Calculated properties

Calculations on Si substituting for As in ScZr2As [Cmcm] (1 in 6) with DFT (r2SCAN) yield a lattice parameter a of 3.616 angstrom, a lattice constant b of 10.66 angstrom, a c-axis length of 8.726 angstrom, an avg. dopant–NN distance (9 neighbors) of 2.831 angstrom and a relative change in mean atomic volume of -0.039 %.
Calculations on W substituting for Zr in Y3Zr2N4 [P-3m1] (1 in 8) with DFT (r2SCAN) yield a lattice parameter a of 3.348 angstrom, a c-axis length of 13.96 angstrom, an avg. dopant–NN distance (6 neighbors) of 2.276 angstrom and a relative change in mean atomic volume of -1.181 %.
Calculations on LaMn2BSi2 [P4/mmm] with DFT (r2SCAN) (remark: doubtful: the cell may not be fully relaxed) yield a lattice parameter a of 3.992 angstrom and a c-axis length of 5.509 angstrom.
With DFT (PBEsol), we obtain for Sb_Se in ordered PbSnSe0.5Te1.5 [P1] (1 in 4) a lattice parameter a of 4.427 angstrom, a lattice constant b of 7.681 angstrom, a c-axis length of 7.731 angstrom, an avg. dopant–NN distance (6 neighbors) of 3.075 angstrom and a relative change in mean atomic volume of 0.007 %.